First-principles data

WO$_{3}$ (P2$_{1}$/c, No. 14), $\mathrm{Na_{i}}$ center by HSE (remark: a lower state may be missing; a less sure level; the host's gap is unsure; this method missed its lab check) -> donor level (+/0) below E$_{c}$ 0.18 eV
O$_{2}$ as a molecular interstitial in an amorphous oxide with cation composition In:Ga = 3:1, at a site beside a void where it rests at charge 0 as a triplet O$_{2}$ molecule, with O–In bonds of 2.36 Å and 2.50 Å by DD-PBE0 (remark: a learned potential made the glass; not checked against measurements, and a related check on crystals missed; one site in one model; includes a lasting rearrangement of the glass) -> double acceptor level (−/2−) below E$_{c}$ 0.60 eV
self-trapped holes (a peroxide at charge +2) in amorphous In-Zn oxide (In:Zn = 5:1), on atoms within a few Å of an O site at the top of the valence band, originally bonded to Zn at 1.94 Å, In at 2.08 Å, In at 2.11 Å, Zn at 2.18 Å by DD-PBE0 (remark: a learned potential made the glass; not checked against measurements, and a related check on crystals missed; one site in one model) -> transition level (2+/0) below E$_{c}$ 0.64 eV, transition level (2+/0) above E$_{v}$ 1.92 eV
V_O in amorphous In-Ga-O (In:Ga = 1:2 at. ratio), site mean by HISS (remark: a learned potential made the glass; not checked against measurements; some of its traps are shallow in r2SCAN, and may ionise in a larger cell) -> transition level (2+/0) below E$_{c}$ 0.32 eV, E$_{c}$ − E(+2/0), both charge states taken after any downhill hop 0.17 eV
interstitial H in amorphous In2O3 (in cells of 150 atoms), sample #3, 150 atoms by HSE (remark: a learned potential made the glass; not checked against measurements; the RPA puts such levels lower in energy; the trap may ionise in a larger cell) -> depth of the thermodynamic transition level ε(+1/-1) below the CBM, using the most stable site for each charge -1.52 eV
2H-MoS$_{2}$, $\mathrm{Hf_{Mo}}$ center by HSE (remark: spin-orbit coupling matters here, and is left out; less sure for a partly filled d or f shell) -> double acceptor level (−/2−) below E$_{c}$ 0.63 eV
O interstitial in amorphous In-Ga-Zn-O (In:Ga:Zn = 2:1:2), site whose relaxed q = 0 state is a peroxy group, bonds in Å: first O to Ga 1.88 and In 2.24, second O to In 2.19 and 2.24 by DD-PBE0 (remark: a learned potential made the glass; not checked against measurements, and a related check on crystals missed; one site in one model; includes a lasting rearrangement of the glass) -> transition level (0/2−) below E$_{c}$ 1.17 eV, transition level (0/2−) above E$_{v}$ 1.93 eV
interstitial H in amorphous In-Y oxide (In:Y = 5:1), mean over sites by HSE06 (relaxed in HSE06) (remark: a learned potential made the glass; not checked against measurements; the RPA puts such levels lower in energy) -> conduction band minimum minus the (+1/-1) transition level (hydride centers only at charge -1) -0.88 eV
O-site vacancy in amorphous quaternary In–Ga–Zn–O, In:Ga:Zn = 2:1:1, site mean by HSE (remark: a learned potential made the glass; not checked against measurements; the RPA puts such levels lower in energy; some of its traps are shallow in r2SCAN, and may ionise in a larger cell) -> transition level (2+/0) below E$_{c}$ -0.29 eV
O-site vacancy in amorphous quaternary In–Hf–Zn–O, In:Hf:Zn = 3:1:2, avg. of 3 O sites, NN = 4 In by HSE (remark: a learned potential made the glass; not checked against measurements; the RPA puts such levels lower in energy; some of its traps are shallow in r2SCAN, and may ionise in a larger cell; leaves out sites that trap nothing; at some sites another trap is over 1 eV lower) -> E$_{c}$ − E(+2/0), both charge states taken after any downhill hop 0.00 eV, +2/0 transition level below the conduction band, with both charges kept at one site 0.39 eV
interstitial O in amorphous InGaZnO4 of low density (4.75 g/cm³), at a site where it rests at charge 0 as a peroxide ion, with O bonded to Ga at 1.90 Å, In at 2.28 Å, and O bonded to Zn at 2.15 Å, In at 2.25 Å, In at 2.26 Å by DD-PBE0 (remark: a learned potential made the glass; not checked against measurements, and a related check on crystals missed; one site in one model; includes a lasting rearrangement of the glass) -> transition level (0/2−) below E$_{c}$ 1.90 eV
substitutional nitrogen impurity (N_O) in amorphous In-Ga-Zn-O of composition In:Ga:Zn = 1:1:4, O site originally coordinated by Ga (1.83 Å), Zn (1.98 Å) and In (2.05 Å) by HISS (remark: a learned potential made the glass; not checked against measurements, and a related check on crystals missed; one site in one model; includes a lasting rearrangement of the glass) -> transition level (+/−) below E$_{c}$ 0.66 eV